Calculated properties

* ZrSHCl (R3m), sheet, 2 layers: r2SCAN+D3(BJ) (remark: doubtful) E_vac − E_VBM 7.04 eV